Calculated properties

At the B3LYP-D4/C-PCM with no outer waters level, [VO(NH2OH)(H2O)4]²⁺(aq) (distorted octahedral, doublet, ligand bound by 1 O on N, protonated at amine N; ligand, in any protonation state: hydroxylamine) shows a bond length from V to the ligand's O on N of 1.936 Å, a V–O(oxido) bond length of 1.582 Å, a shortest V–OH2 bond length of 2.053 Å and a max. vanadium–water bond length r(V–Ow) of 2.264 Å.